crystal; symmetry; system; method; remark; result
amorphous In-Ga-Zn oxide (In:Ga:Zn = 1:2:1); -; "O atom (bonded to 2 In, 1 Ga and 1 Zn; 2.23 Å from the defect) at interstitial H (charge -1; as a hydroxyl; nearest metals Zn at 2.2 Å, Ga at 2.2 Å, In at 2.7 Å, Zn at 2.8 Å and Ga at 3.1 Å)"; r²SCAN; "not checked against measurements; a learned potential made the glass; metals trap two of the electrons, and in HSE06 such forms are almost never as stable as charge +1; without the cell's charged background, about 0.2 eV higher per unit of positive charge; with the core hole its sign may differ"; "initial-state O 1s binding-energy shift (relative to its element's mean in the defect-free film) -0.35 eV; initial-state O 1s binding-energy shift (relative to the same atom without the defect) -0.10 eV"
zinc-blende gallium monophosphide; F-43m; phosphorus self-interstitial, net spin 0 μB at charge +1 and 1 μB at charge 0, in a metastable form at charge +1; DD-r2SCAN + one-dimensional multiphonon theory with HSE06 coupling; such values missed their lab check badly, and real capture can be far faster; direct multiphonon capture cross-section at 300 K (hole capture at charge 0) 5e-16 cm²
a free-standing (101) film of 8 cation layers cut from tetragonal (P42/nmc) HfO2; -; indexed on a 3.6 × 3.6 × 5.2 Å cell, with 4 × (O replaced by 2 F) on each face per 45 Å² cell; r2SCAN+rVV10; "not checked against measurements; it may have no barrier to the lower form; only metastable"; "mean bond length of F bound to 2 cations (inside the film) 2.15 Å; mean Bader charge of F bound to 2 cations (inside the film) -0.78 e"
gas-phase ion-pair formation e⁻ + SbCl2(NEt2) → SbCl2⁻ + NEt2⁺ (rearranged) + e⁻; -; -; CCSD(T)//ωB97X-D3(BJ); "not checked against measurements; a ground state's spin is unsure"; thermochemical threshold energy at 0 K 5.70 eV
RuAl(110) with 1.0 F per nm² on its terrace; -; etch step *Ru + *F → RuF(g) (the Ru is an adatom, and takes F from the terrace), 1.00 nm² cell; r2SCAN+rVV10; "r2SCAN+rVV10's magnetism here may be an artefact; the open-shell product is less sure"; zero-point correction to the reaction energy (to the separated products) -0.04 eV
transition state of the gas-phase silylation Sc(Me-amd)Cp2 + SiH4 → Sc(SiH3)Cp2 + HMe-amd; -; "singlet path; HMe-amd: N,N'-dimethylacetamidine, Me-amd: N,N'-dimethylacetamidinate"; ωB97X-D3(BJ); -; "magnitude of the imaginary frequency 1335 cm-1; Sc-H distance (additional bond between the two reactants) 2.06 Å; Sc-H Mayer bond order (additional bond between the two reactants) 0.17; total Hirshfeld charge on the first reactant's atoms 0.13 e"
interstitial Be in amorphous Ni60Nb40; -; relaxed from the largest voids, mean over sites; RPBE on r2SCAN geometries; "not checked against measurements; a learned potential made the glass"; solution energy (against bulk Be) -0.34 eV
Si; Fd-3m; interstitial Ru at the 30° Shockley partial, Burgers vector 1/6⟨112⟩, line along ⟨110⟩, glide plane (111), core structure: glide set, with its core atoms paired along the line, one defect per 15.4 Å of line; r²SCAN; -; "distance from Ru to its nearest atom (at the core, charge 0) 2.28 Å; Löwdin charge of Ru (at the core, charge 0) 0.10 e; distance of its best site from the core's centre (charge 0) 2.1 Å; excess Voronoi volume of its best site in the clean core (charge 0) -1.1 %"